When an O atom (bonded to 3 In; 3.82 Å from the defect) at an O vacancy (charge +2; the missing O was bonded to 4 In; nearest metals In at 2.5 Å, In at 2.6 Å, In at 2.6 Å, In at 2.8 Å and In at 3.3 Å) in amorphous In2O3 is calculated with r²SCAN (remark: not checked against measurements; a learned potential made the glass; without the cell's charged background, about 0.2 eV higher per unit of positive charge; with the core hole its sign may differ), the initial-state O 1s core-level shift (CLS) from the mean O binding energy in the defect-free film is -0.46 eV and the initial-state O 1s core-level binding energy shift relative to the same atom in the defect-free structure is -0.14 eV. When an O atom (bonded to 1 In, 2 Ga and 1 Zn; 3.85 Å from the defect) at interstitial H (charge +1; as a hydroxyl; nearest metals Zn at 2.5 Å, Zn at 2.6 Å, Ga at 2.7 Å, In at 2.7 Å and In at 2.9 Å) in amorphous In-Ga-Zn oxide (In:Ga:Zn = 2:2:1) is calculated with r²SCAN (remark: not checked against measurements; a learned potential made the glass; without the cell's charged background, about 0.2 eV higher per unit of positive charge; with the core hole its sign may differ), the initial-state O 1s core-level shift (CLS) from the mean O binding energy in the defect-free film is 0.34 eV and the initial-state O 1s core-level binding energy shift relative to the same atom in the defect-free structure is 0.11 eV. We ran r²SCAN on an O atom (bonded to 1 In and 2 Ga; 3.29 Å from the defect) at an O vacancy holding one H (charge +1; as H on metal; the missing O was bonded to 2 In and 1 Zn; nearest metals In at 2.0 Å, Zn at 2.1 Å, In at 2.1 Å, Ga at 3.5 Å and In at 3.5 Å) in amorphous phase of In-Ga-Zn-O with 4:2:3 cation stoichiometry (remark: not checked against measurements; a learned potential made the glass; without the cell's charged background, about 0.2 eV higher per unit of positive charge; with the core hole its sign may differ) and found that its initial-state O 1s core-level shift (CLS) from the mean O binding energy in the defect-free film is 0.62 eV and its initial-state O 1s core-level binding energy shift relative to the same atom in the defect-free structure is -0.06 eV. We ran r²SCAN on an O atom (bonded to 2 Ga and 1 Zn; 3.56 Å from the defect) at an O vacancy (charge +2; the missing O was bonded to 1 Ga and 2 Zn; nearest metals Ga at 2.0 Å, Ga at 3.0 Å, Zn at 3.0 Å, Zn at 3.0 Å and Ga at 3.1 Å) in amorphous InGaZnO₄ quenched at 270 K/ps (remark: not checked against measurements; a learned potential made the glass; includes a lasting rearrangement of the glass; without the cell's charged background, about 0.2 eV higher per unit of positive charge; with the core hole its sign may differ) and found that its initial-state O 1s core-level shift (CLS) from the mean O binding energy in the defect-free film is -0.02 eV and its initial-state O 1s core-level binding energy shift relative to the same atom in the defect-free structure is -0.09 eV. When an O atom (bonded to 2 In and 1 Zn; 3.17 Å from the defect) at an O vacancy (charge 0; the missing O was bonded to 1 Ga and 2 Zn; nearest metals Ga at 1.5 Å, Zn at 1.6 Å, Zn at 1.7 Å, Zn at 3.2 Å and Ga at 3.3 Å) in amorphous phase of In-Ga-Zn-O with 1:1:2 cation stoichiometry is calculated with r²SCAN (remark: not checked against measurements; a learned potential made the glass; with the core hole its sign may differ), the initial-state O 1s core-level shift (CLS) from the mean O binding energy in the defect-free film is -0.64 eV and the initial-state O 1s core-level binding energy shift relative to the same atom in the defect-free structure is 0.01 eV. We ran r²SCAN on an O atom (bonded to 1 In and 2 Ga; 3.65 Å from the defect) at interstitial H (charge -1; as a hydroxyl; nearest metals Zn at 2.3 Å, Zn at 2.5 Å, In at 2.5 Å, In at 2.8 Å and Ga at 3.0 Å) in amorphous phase of In-Ga-Zn-O with 3:1:1 cation stoichiometry (remark: not checked against measurements; a learned potential made the glass; metals trap two of the electrons, and in HSE06 such forms are almost never as stable as charge +1; includes a lasting rearrangement of the glass; without the cell's charged background, about 0.2 eV higher per unit of positive charge; with the core hole its sign may differ) and found that its initial-state O 1s core-level shift (CLS) from the mean O binding energy in the defect-free film is -0.07 eV and its initial-state O 1s core-level binding energy shift relative to the same atom in the defect-free structure is 0.19 eV. We ran r²SCAN on an O atom (bonded to 2 In and 1 Zn; to 1 In, 1 Ga and 1 Zn without the defect; 2.05 Å from the defect) at an O vacancy holding one H (charge -1; as H on metal; the missing O was bonded to 1 In, 1 Ga and 1 Zn; nearest metals In at 1.7 Å, In at 2.0 Å, In at 2.3 Å, Zn at 2.3 Å and Zn at 3.7 Å) in amorphous In-Ga-Zn oxide (In:Ga:Zn = 5:1:6) (remark: not checked against measurements; a learned potential made the glass; the structure isn't a minimum in HSE06; metals trap two of the electrons, and in HSE06 such forms are almost never as stable as charge +1; without the cell's charged background, about 0.2 eV higher per unit of positive charge; with the core hole its sign may differ) and found that its initial-state O 1s core-level shift (CLS) from the mean O binding energy in the defect-free film is 0.01 eV and its initial-state O 1s core-level binding energy shift relative to the same atom in the defect-free structure is 0.28 eV. We ran r²SCAN on an O atom (bonded to 1 In and 2 Ga; 3.87 Å from the defect) at an O vacancy (charge +2; the missing O was bonded to 4 Ga; nearest metals Ga at 2.1 Å, Ga at 2.1 Å, Ga at 2.1 Å, Ga at 2.2 Å and Ga at 3.3 Å) in In-Ga-O in the amorphous phase (In:Ga at. ratio 1:2) (remark: not checked against measurements; a learned potential made the glass; without the cell's charged background, about 0.2 eV higher per unit of positive charge; with the core hole its sign may differ) and found that its initial-state O 1s core-level shift (CLS) from the mean O binding energy in the defect-free film is 0.57 eV and its initial-state O 1s core-level binding energy shift relative to the same atom in the defect-free structure is 0.73 eV.